Computed values

| formula | space group | system | method | remark | electron effective mass [electron masses] |
|---|---|---|---|---|---|
| InSbSTe2 | Pm | on the lattice of BiSbSTe2 | PBEsol | doubtful: the gap is so narrow that the bands may be inverted | 0.29 |